Computed values

[GGA-PBEsol] ErAlP2O8 in I-4m2, lattice parameters set to ErScP2O8 values: mean distance to the nearest neighbour = 1.673 Å, mean distance from the Al site to its 8 nearest neighbours = 2.205 Å
[r²SCAN] silver gallium selenide in P3m1, lattice parameters set to AgGaS2 values: mean distance to the nearest neighbour = 2.451 Å, mean distance from the Se site to its first shell of neighbours = 2.526 Å
[r²SCAN] PbCdSe2 in P6_3mc, uniaxially strained by -4.5% along [11-20], zero transverse strain: mean distance to the nearest neighbour = 2.692 Å, shortest distance from Cd to its first shell of neighbours = 2.631 Å, longest distance from Cd to its first shell of neighbours = 2.657 Å
[r²SCAN] Hf3O5 in C2/c, on the lattice of Ti3O5: mean distance to the nearest neighbour = 1.975 Å, mean distance from the Hf site to its 6 nearest neighbours = 2.056 Å